First-principles data

diamond cubic Si (space group Fd-3m), In on Si's site next to Sb on Si's site by HSE06 (remark: shallow levels aren't counted) => only stable charge 0 e
diamond-cubic Ge, In on a lattice site paired with interstitial O by HSE06 (remark: shallow levels aren't counted) => only stable charge -1 e